Simulation summary

Task: estimate the PBEsol result for KCuCl2 (space group R-3m).
Answer: volume 35.3 Å³/atom

Q: What does PBEsol give for v_Y× in rock-salt yttrium monoselenide (space group Fm-3m) (32-site supercell)?
A: The electronic density of states near the Fermi level (within about 0.4 eV) is 0.462 states/eV per atom.

Q: What does r²SCAN+SOC give for tetragonal Sr-Pt-Zn compound SrPtZn (space group P4/nmm)?
A: The volume is 22.8 Å³/atom.

Task: estimate the r2SCAN result for Al_Ge× in trigonal yttrium copper aluminum germanide (Y3CuAl3Ge2) (space group P31m) (27-site supercell).
Answer: average outward breathing displacement of the defect's nearest neighbours 0.001 Å and maximum displacement of a host atom from its unrelaxed position 0.044 Å

Task: estimate the optB86b-vdW result for trigonal Hf2ZrS3Se3 (space group P31m) (remark: doubtful: it includes the strain energy of another functional's geometry).
Answer: formation energy from the elements -1.55 eV atom⁻¹

Task: estimate the r2SCAN result for Mg_Ag× in hexagonal Ba-Mg-Ag compound Ba4MgAg2 (space group P6_3/mmc) (42-site supercell).
Answer: maximum displacement of a host atom from its unrelaxed position 0.189 Å

Task: estimate the r²SCAN+rVV10 result for monoclinic magnesium manganese chloride (MgMn2Cl6) (space group C2/m) (remark: not the ground state).
Answer: volume 22.4 Å³/atom

Task: estimate the MS-PBEl result for tetragonal yttrium hafnium phosphide (Y2HfP3) (space group I4/mmm).
Answer: electronic density of states near the Fermi level (within about 0.4 eV) 0.256 states/eV per atom

Q: What does PBEsol+D3(BJ) give for orthorhombic Ga3AlBAs5 (space group Imm2)?
A: The conduction-band effective mass is 0.10 m0.

Task: estimate the PBEsol result for a (11-20)-oriented trigonal TlPtAsO6 surface (space group P312) (7.6-Å-thick slab).
Answer: electron affinity χ 6.72 eV

Q: What does SG4 give for the (11-20) surface plane of trigonal potassium aluminum fluoride (K2AlF6) (space group P-3m1) (11.2-Å-thick slab) (remark: doubtful: a missing or small moment may come from starting with too little spin, or none)?
A: The computed bandgap energy is 0.00 eV.

Task: estimate the TM result for v_In× in rhombohedral Ag-In-Al compound Ag6InAl (space group R-3) (32-atom cell, μ_i = μ_i(pure element)) (remark: doubtful: it includes the strain energy of another functional's geometry).
Answer: formation enthalpy 1.88 eV

Task: estimate the HSE06 result for Ir_In in pyrochlore-type indium disilicate (1 of 8 replaced).
Answer: ΔE_sub 3.41 eV

Q: What does r2SCAN give for v_O× (next to 2 Bi) in cubic barium iron bismuth oxide (Ba4FeBi3O12) (space group Im-3m) (40-site supercell)?
A: The average outward breathing displacement of the defect's nearest neighbours is -0.042 Å and the maximum displacement of a host atom from its unrelaxed position is 0.100 Å.

Q: What does HSE06 give for a neutral O interstitial in HfRhSn (space group P-62c) (36-atom cell)?
A: The electronic density of states near the Fermi level (within about 0.4 eV) is 0.213 states/eV per atom.

Q: What does HSE06 give for the (100) surface of CdHgS2 (space group P-4m2) (6.2 Å film)?
A: The computed minimum direct band gap is 2.087 eV.

Task: estimate the r2SCAN result for v_Ta× in tetragonal tantalum titanium oxide (Ta2TiO6) (space group P4_2/mnm) (36-atom cell, μ_i = μ_i(pure element)).
Answer: formation enthalpy 1.33 eV

Task: estimate the HSE06 result for a (100)-oriented slab of Mg-La-Y compound MgLaY (thickness ≈ 8 Å, Zn substituted for the outermost Mg) (remark: doubtful: this k-mesh is coarse for a metal).
Answer: work function 3.06 eV

Q: What does HSE12s give for F_O in hexagonal La4MnOS6 (space group P6_3mc) (1 of 4 replaced) (remark: not the ground state; doubtful: the cell isn't fully relaxed)?
A: The computed width of the largest electronic gap close to E_F is 3.155 eV, the computed HOMO-LUMO energy gap ΔE_HL is 0.000 eV, the net magnetic moment of the simulation cell (spin only) is 19 Bohr magnetons and the max. atomic spin moment m_s is 4.600 Bohr magnetons.

Task: estimate the mBEEF result for ScTeSe4 (space group C2/m).
Answer: computed bandgap energy 0.00 eV

Task: estimate the HSE06 result for v_Hf× in monoclinic hafnium platinum nickel silicide (HfPt2NiSi4) (space group Pm) (32-site supercell).
Answer: electronic density of states near the Fermi level (within about 0.4 eV) 0.258 states/eV per atom

Task: estimate the r2SCAN result for Nb_Ta in monoclinic hafnium tantalum vanadium silicide (HfTaVSi6) (space group P2) (1 of 4 replaced).
Answer: electronic density of states near the Fermi level (within about 0.4 eV) 0.275 states/eV per atom

Task: estimate the DSH result for Cs2TiF6 (space group Fm-3m).
Answer: computed width of the largest electronic gap close to E_F 11.79 eV and computed HOMO-LUMO energy gap ΔE_HL 11.79 eV

Q: What does PBEsol give for Rh4Pt (space group I4/m) (remark: without LO-TO splitting)?
A: The highest phonon wavenumber at q = 0 (without LO–TO splitting) is 216 cm-1.